Rb2CdO2 [Pbcn], (010) surface, 9.5 Å film by SevenNet-0 (machine-learned potential) → surface energy 0.40 J/m²
NiTi (010) [Pnma, orthorhombic], 6.1-Å-thick slab by r2SCAN+rVV10 → surface energy 2.66 J/m²
SrGaAlS4 (100) [P4/nbm, tetragonal], 11.0-Å-thick slab by r²SCAN → surface energy 0.30 J/m²
stannite-type Cu2HgSiTe4 (100), 6.1-Å-thick slab by r²SCAN (remark: doubtful: it includes the strain energy of another functional's geometry) → surface energy 0.47 J/m²
zircon scandium orthovanadate (110), 9.6-Å-thick slab by PET-OMat-S (machine-learned potential) → surface energy 0.66 J/m²
MgSnO3 (magnesium metastannate) [R3c, rhombohedral], (11-20) slab, 5.3-Å-thick slab by r²SCAN → surface energy 1.69 J/m²
Ge3O4 (010) [Pbam, orthorhombic], 16.7-Å-thick slab by PBEsol → surface energy 0.37 J/m²
Ga3AlN2P2 [R3m], (11-20) surface, 8.8 Å film by vdW-DF3-opt2 (remark: doubtful: it includes the strain energy of another functional's geometry) → surface energy 0.66 J/m²
Cu6Zn [R-3], (10-11) surface, 4.2 Å film by SevenNet-0 (machine-learned potential) → surface energy 1.58 J/m²
In4PAs3 (11-20) [R-3m, rhombohedral], 4.0-Å-thick slab by HSE06 (remark: doubtful: it includes the strain energy of another functional's geometry) → surface energy 0.40 J/m²
Ga2Si2O7 (110) [C2/m, monoclinic], 9.7-Å-thick slab by r2SCAN+D4 → surface energy 0.79 J/m²
CaRuGa2 (11-20) [R-3m, rhombohedral], 4.2-Å-thick slab by HSE06 (remark: doubtful: it includes the strain energy of another functional's geometry) → surface energy 1.01 J/m²
SrMgAg2Zn2 (11-20) [P-3m1, trigonal], 4.5-Å-thick slab by MACE-MPA-0 (machine-learned potential) → surface energy 0.70 J/m²
SrZn2InGa (100) [I4mm, tetragonal], 6.6-Å-thick slab by BEEF-vdW (remark: doubtful: it includes the strain energy of another functional's geometry) → surface energy 0.75 J/m²
PbTe2 (010) [Pnnm, orthorhombic], 11.8-Å-thick slab by MACE-MPA-0 (machine-learned potential) → surface energy 0.13 J/m²
GdPtSi (110) [I4_1md, tetragonal], 7.2-Å-thick slab by SevenNet-0 (machine-learned potential) → surface energy 1.09 J/m²